{"compound": "CaNaAuGeS4", "space_group": "C2", "method": "GLLB-SC", "remark": "doubtful", "electron effective mass [m0]": 0.69}